Computed values

MgInRhO4 [P4122]; DFT (r2SCAN); bandgap pressure coefficient α_P: 16.2 meV/GPa; calculated bandgap volume deformation potential α_V: -2.86 eV; calculated a_V (lowest direct gap): -2.53 eV; bulk modulus: 177 GPa